DFT results

(111) face of silicon with one hydrogen atom chemisorbed on every outermost atom, reaction Si-H* + InMe3 → Si-InMe2* + CH4 (ligand exchange on a hydrogen-ended surface), 1.15 nm² supercell | r²SCAN+rVV10 | change in the cell's outward dipole (at the transition state, from the surface before the step): 0.30 e Å | Hirshfeld charge of the reacting Si atom (at the transition state): -0.01 e | Hirshfeld charge of the reacting H atom (at the transition state): -0.02 e | Hirshfeld charge of the reacting In atom (at the transition state): 0.48 e | Hirshfeld charge of the reacting C atom (at the transition state): -0.21 e | change in the cell's outward dipole (after the step, with any gaseous product gone, from the surface before the step): 0.15 e Å